Computed values

With PW6B95-D3(BJ)//ωB97X-D3(BJ), we obtain for the gas-phase protolysis RhCp(CO)2 + PH3 → Rh(PH2)(CO)2 + CpH (remark: the same calculation in ωB97M-V missed its lab check on activation energies; the saddle lies below the separated products) an activation enthalpy at 298 K (from separated reactants, singlet path) of 96.2 kJ/mol.

Calculations on the reaction Rh(cod)(Cp)* → Rh(Cp)* + cod* on Rh(211) precovered with 11.2 H per nm² (1.78 nm² cell, cod: 1,5-cyclooctadiene) with optB88-vdW//rev-vdW-DF2 (remark: the same calculation in rev-vdW-DF2 missed its lab check on clean surfaces' barriers; an adsorbate's ring lies on the surface, and has nearly left its metal; DFT didn't follow the whole path) yield an activation barrier from the adsorbed reactant of 1.93 eV.